When the Pd₅NbMg₄(110) surface [P4/mmm] (8.3 Å thick layer) is calculated with r²SCAN+rVV10, the density of states within about 0.2 eV of the Fermi level is 0.514 states/eV per atom.